DFT results

At the r2SCAN level, B bound to a monovacancy in metallic rhodium (Fm-3m, cubic) (vacancies in equilibrium, under 1 bar each of B2H6 and H2, if no compound forms) (remark: not checked against measurements; beyond the dilute limit, so only a formal value) shows a log10 of the solubility in B atoms per host atom (400 °C) of -0.6 and a log10 of the solubility in B atoms per host atom (800 °C) of 2.1.